DFT results

| compound | symmetry | method | states at the Fermi level [per eV per atom] |
|---|---|---|---|
| ScCuP2 | Fmm2 | r²SCAN | 0.15 |